GaN, complex of a vacant gallium site and a fluorine-for-nitrogen substitution / r2SCAN meta-GGA / minimum computed energy of the pair at 3.23 Å relative to the pair at its shortest separation (total charge -1): 1.68 eV / minimum computed energy of the pair at 3.73 Å relative to the pair at its shortest separation (total charge -1): 2.00 eV / minimum computed energy of the pair at 3.74 Å relative to the pair at its shortest separation (total charge -1): 2.02 eV / minimum computed energy of the pair at 4.54 Å relative to the pair at its shortest separation (total charge -1): 1.94 eV